DFT results

uncovered, distorted (100) face of TaN in its cubic phase, surface Ta atom (bonded to 5 N, and to I of the adsorbate; 0.6 Å below the adsorbate-free surface's top heavy atom; one of 4 alike) beside reacted SiI4 (split into I2Si (on Ta) and 2 × I (on Ta)), at a coverage of 0.65/nm² by r2SCAN+rVV10 (remark: the thin slab distorts; the surface is metastable, as it has a lower form; other products may be lower) → Ta-N bond length (min) 2.19 Å, longest Ta–N bond length 2.29 Å, surface–adsorbate Ta–I bond length 2.86 Å
amorphous 2:1:3 indium-gallium-zinc oxide, O atom (neighbours Ga at 1.87 Å (which has 4 O), In at 2.22 Å (5 O), In at 2.22 Å (5 O), In at 2.23 Å (6 O)), no defects, quench #3, broadening = 1 eV, energy calibrated to expt. ZnO peak by LAK with a full core hole on r2SCAN geometries (remark: not checked against measurements; a learned potential made the glass) → oxygen K-edge photoabsorption cross section at peak 1 of 4 0.95 Mb, O K-edge XANES peak height (absolute cross section, 2nd of 4 peaks) 0.88 Mb, absolute height of the 3rd of 4 oxygen K-edge absorption peaks 0.67 Mb, cross section at the 4th of 4 maxima in the O K-edge XANES 0.36 Mb
O_i near the SiO2/Si0.75Ge0.25(001) interface, Si0.75Ge0.25 strained to Si, 2.5 Å into the Si0.75Ge0.25 from interface 1, bonded to 2 Si at charge 0 by hybrid DFT (HSE06) (remark: one site in one model; shallow levels aren't counted) → q (E_VBM ≤ EF ≤ E_CBM, Si0.75Ge0.25) 0.00 e
O3 adsorbed on the bare (10-10) facet of Ru, molecular adsorbate, areal density 1.09 nm⁻² by vdW-DF2 (remark: the same calculation in r2SCAN+rVV10 missed its lab check; at best metastable, as a reacted form is lower in r2SCAN+rVV10) → Ead (negative values indicate attraction to the surface) -3.72 eV
bare Rh(111), ordered monolayer of the phosphonic acid C12H27O3P (R-PO(OH)2 → RPO3H* + ½ H2, R = dodecyl), 4.6 molecules per nm², 2 per cell by optB88-vdW on rev-vdW-DF2 geometries (remark: this kind of calculation missed its lab check; such changes were mostly too negative; noisy by about 0.05 eV) → work function shift relative to the uncoated surface -1.50 eV
amorphous In-Ga-Zn oxide (In:Ga:Zn = 3:2:1), O atom (bonded to 4 In; 3.00 Å from the defect) at interstitial H (charge +1; as a hydroxyl; nearest metals In at 2.6 Å, In at 2.6 Å, Ga at 2.6 Å, Ga at 2.7 Å and In at 3.0 Å) by DFT (r2SCAN) (remark: such values missed their lab check; a learned potential made the glass) → electric quadrupole coupling constant C_Q of the O-17 nucleus 1.09 MHz, EFG asymmetry parameter η 0.41
bare h-La2O3(0001), C atom (bonded to 3 H and C) of intact adsorbed acetic acid, at a coverage of 0.83/nm² by PBEsol ΔSCF on r2SCAN+rVV10 geometries (remark: not checked against measurements; at best metastable, as a reacted form is lower; a little less sure, as it converged slowly) → C 1s binding energy shift relative to C bonded to 3 H and C in gas-phase AcOH -2.25 eV
α-quartz SiO2(0001) with 9.7 geminal silanols per nm², band of the antisymmetric Si-O stretch of OH bonded to Si (mixed with the bend of OH bonded to Si; 2 modes per cell) at the reacting site before the step O-H* + HfCl4 → O-HfCl3* + HCl, simulation cell of 1.4 nm² by rev-vdW-DF2 (remark: such values missed their lab check in r2SCAN+rVV10) → mean harmonic wavenumber weighted by IR intensity 934 1/cm
bare Cu(111), Cl atom (in Cl4W; bonded to W, and to Cu of the surface; one of 3 alike) of the adsorbed product of the step WCl5 → WCl4* + Cl*, coverage 1.14 per nm² by RPBE ΔSCF on r2SCAN+rVV10 geometries (remark: its lab check passed, but had no case like this; may be in another magnetic state; the product may have lower forms) → Cl 2p3/2 binding energy (referenced to the Fermi level, calibrated to one measured line) 198.38 eV
Al–CH3 bond cleavage in Al(acac)(CH3)2* giving Al(acac)(CH3)* + CH3* on Pt(111), acac: acetylacetonate by rev-vdW-DF2 (remark: this method puts whole depositions too far uphill; a bond is so stretched that an adsorbate may be little more than its pieces) → ΔrE for separately adsorbed species -1.14 eV
surface-hydroxylated (0001) α-Al2O3 (areal density of bridging OH = 15.3 nm⁻²), C atom (in a molecule with no bond to the surface; bonded to 2 H, N and C; one of 8 alike) of intact adsorbed Hf(NEt2)4, at a coverage of 0.73/nm² by r2SCAN+rVV10 → r(C-H) 1.10 Å, r(C-N) 1.46 Å, C–C bond length 1.53 Å, height above the topmost non-hydrogen atom of the adsorbate-free surface 3.1 Å
surface dissociation step RuF5* + * → RuF4* + F* on Al/Ru-terminated RuAl(110) by r2SCAN+rVV10//rev-vdW-DF2 (remark: the same calculation in rev-vdW-DF2 missed its lab check; the energy of spin polarization is rev-vdW-DF2's; it probably has a faster way to split; the slab's lower magnetic state isn't used; further bonds break past the saddle) → transition-state energy relative to the adsorbed reactant 0.13 eV, transition-state energy referenced to the vapor-phase reactant -5.42 eV